1. C₁₄H₁₈N₄O₂S₂Si (C2): r2SCAN+rVV10 electron band mass 3.00 m₀
2. BaSnS₂ (Pmc2₁): r2SCAN+rVV10 electron band mass 0.34 m₀